Computed values

r²SCAN run on InBiS2 [R-3m, No. 166], (0001) in-plane biaxial strain of +0.8% finished: strain component in the direction normal to (0001) = -0.245 %
evGW@r2SCAN run on Cs2SrZn2S4 [C2/m, No. 12] finished: calculated bandgap = 4.6 eV
PBEsol run on Sc3Cd2In [P4/mmm, No. 123] finished: B0 = 76 GPa
HSEsol+SOC run on SrCd6ZnAg3 [Amm2], at 2 GPa finished: calculated bandgap = 0.0 eV
TASK run on chalcopyrite-type zinc silicon phosphide, (001) in-plane biaxial strain of +0.8% finished: average electron effective mass = 0.36 m₀; vs experiment: unstrained ZnSiP2 (I-42d): electron mass 0.4 m_e (single crystal)
PBEsol run on ordered Ga0.2Al0.8As [I-4m2, No. 119] finished: E_f = -0.4 eV per atom
LDA run on TaW2SnS8 [P3m1], +2% uniaxial strain along [11-20] finished: electronic density of states near the Fermi level (within about 0.4 eV) = 0.224 states/eV per atom
sX-LDA run on LiLaTe2 [R-3m, No. 166] finished: volume = 30 Å³/atom